Task: estimate the r²SCAN result for the (100) surface of monoclinic YAgS2 in C2 (d_slab = 10.0 Å).
Answer: γ_surf 0.60 J m-2

Task: estimate the PBEsol result for the (11-20) surface of rhombohedral KTlO2 in R-3m (d_slab = 8.6 Å).
Answer: γ_surf 0.64 J m-2

Q: What does MEAM (force field) give for the (11-20) surface of rhombohedral PdNi6 in R-3m (d_slab = 5.0 Å)?
A: The γ_surf is 1.89 J m-2.

Q: What does HSE03 give for the (10-10) surface of trigonal LaScNi2Sn2 in P-3m1 (d_slab = 15.3 Å) (remark: doubtful: it includes the strain energy of another functional's geometry)?
A: The γ_surf is 1.61 J m-2.